Computed values

formula, symmetry, system, functional, remark, result, measured
C6H20Cl2N2O10, No. 15, 3 GPa, PBE0-1/3, -, theoretical E_g^dir 9.721 eV, -
Ni2CoWMoSi4, No. 5, "C2-type order, 100% pairs of dissimilar atoms", HSE06 hybrid DFT, doubtful: it includes the strain energy of another functional's geometry, energy per atom referenced to the Cm atomic arrangement -2.092 meV per atom, -
AlGaWO6, P-31c, -, r2SCAN meta-GGA, -, hole effective mass m_h* harmonically averaged over directions 1.042 mₑ; Voigt–Reuss–Hill shear modulus 115.6 GPa; Hill Young's modulus E_H 295.3 GPa; C11 407.9 GPa; C12 172.6 GPa, -
HgV, No. 221, -, DFT (PBEsol), not the ground state, magnetic moment 1.0 Bohr magnetons per atom, -
BaSiO3, No. 19, -1.2% biaxial strain parallel to (001), HSE06+BSE, -, optical reflectance for 589 nm light 7.814 %; refractive index n (λ = 589 nm) 1.776, unstrained BaSiO3 (P212121): refractive index 1.67
MnW2Ti, No. 129, "+2.4% (001) biaxial strain, out-of-plane dimension fixed", r2SCAN meta-GGA, -, mean nearest-neighbor separation 2.677 Å; min. W–1NN distance 2.692 Å; distance from tungsten to the furthest atom in its first coordination sphere 3.231 Å, -
Sn4AgAu, No. 119, -, LAK, -, D(E) averaged from about 0.2 eV below to about 0.2 eV above E_F 0.434 states/eV per atom, -
CuCs2BrCl6, No. 139, -, r2SCAN meta-GGA, -, cell volume per atom 31 Å³/atom, -
CoNbSe2, No. 115, +1.2% biaxial strain parallel to (001), HSE06 hybrid DFT, -, magnetic moment 0.2 Bohr magnetons per atom, -
trirutile VTa2O6, -, -, DFT-LDA, not the ground state; doubtful: it includes the strain energy of another functional's geometry, E_f -3.0 eV per atom, -
MgCoMn2B, P4/mmm, -, r2SCAN meta-GGA, -, magnetic moment 1.6 Bohr magnetons per atom, -
NaClF6, No. 148, -, r2SCAN meta-GGA, -, E_f -1.2 eV per atom, -
Sc5BSn3, P63/mcm, -, SevenNet-0 (machine-learned potential), -, E_f -0.7 eV per atom, -
C12H12F4CuN2, No. 2, -, r2SCAN+D3(BJ)-ATM, doubtful: it includes the strain energy of another functional's geometry, E_f -0.4 eV per atom, -
CdCePO, No. 166, -, DFT (PBEsol), -, ρ 6.620 g/cm3; mean nearest-neighbor separation 2.399 Å; a-axis length 4.069 Å; c 31.45 Å; mean distance between the cadmium site and the 4 closest atoms 2.619 Å, -
beta-InSe, -, +1% biaxial strain parallel to (0001), rev-vdW-DF2, -, lowest optical-branch frequency at the BZ center (negative for an imaginary mode) 14.74 cm-1, -
Sn2VS6, No. 12, -, r2SCAN meta-GGA, -, magnetic moment 0.1 Bohr magnetons per atom, -
Ca2Sc3S6, C2/m, -, HSE06 hybrid DFT, -, E_f -2.2 eV per atom, -
Sn2Ge3Se2Te3, C2/m, -, r2SCAN meta-GGA, -, cell volume per atom 27 Å³/atom, -
AlCsAsH, No. 156, "+2.4% (0001) biaxial strain, out-of-plane dimension fixed", SCAN, -, hole effective mass m_h* harmonically averaged over directions 1.105 mₑ; E(ε) − E(0) 8.741 meV per atom; mean biaxial stress (tension positive) 2.288 GPa, -
Co2ScBa3O9, No. 164, -, CHGNet 0.3.0 (machine-learned potential), -, lowest optical-branch frequency at the BZ center (negative for an imaginary mode) -321.7 cm-1, -
MgMnF6, P312, -, DFT (PBEsol), without LO-TO splitting, ω_max(Γ) 618 cm-1, -
A15 AuTa3, -, under uniaxial strain of +2.4% in the [110] direction, HSE06 hybrid DFT, -, theoretical energy gap 0.0 eV, "unstrained AuTa3 (A15, Pm-3n): band gap 0 eV (a metal, no gap)"
Al10In2AsP7Sb4, No. 8, -, DFT (PBEsol), -, E_f -0.3 eV per atom, -
SnCs2Cl4I2, No. 139, -, r2SCAN meta-GGA, -, a-axis length 8.017 Å; c 10.28 Å; ρ 3.922 g/cm3; mean nearest-neighbor separation 2.859 Å, -
V6C3P, No. 146, -, HSE12, -, theoretical energy gap 0.0 eV, -
C3H5ClN2O, P21/c, -, r2SCAN+rVV10, -, electron effective mass 1.92 mₑ, -
Co2SeS, No. 164, -, MACE-MPA-0 (machine-learned potential), -, E_f -0.2 eV per atom, -
GaPd6Mg, No. 123, -, MACE-MPA-0 (machine-learned potential), -, Voigt–Reuss–Hill shear modulus 38.16 GPa; Hill Young's modulus E_H 103.7 GPa; C11 144.2 GPa; C12 111.2 GPa; C13 110.5 GPa; C33 147.7 GPa, -
IrMg2O4, No. 10, -, SevenNet-0 (machine-learned potential), without LO-TO splitting, ω_max(Γ) 616 cm-1, -
Hf2Zr2O, P4/mmm, -, BEEF-vdW, -, bulk elastic modulus 133 GPa, -
Cu2Al9, P21/c, -, DFT (PBEsol), -, cell volume per atom 16 Å³/atom, -